Calculated properties

rev-vdW-DF2 run on elementary step MoO₂Br₂* + Si* ⟶ MoO₂Br* + SiBr* on Si-precovered Mo(110) at 10.7 Si per nm², simulation cell of 1.12 nm² in the surface plane (remark: this method missed its lab check on clean surfaces' barriers; an adsorbed state may be short-lived; the surface itself rearranges; only an estimate, as no saddle converged) finished: activation barrier from reactants adsorbed at infinite separation = 0.34 eV
PBEsol on r²SCAN+rVV10 geometries run on a free-standing (101) film of 8 cation layers cut from polar orthorhombic (Pca21) ZrO2, polar axis c, with 3 H2O taken up on each face per 37 Å² cell (remark: the same calculation in r2SCAN+rVV10 missed its lab check; includes the effect of the field from its faces' net charge; it may have no barrier to the lower form; only metastable) finished: total-energy change on adsorption per H₂O added to the pristine slab (negative if stabilizing) = -1.385 eV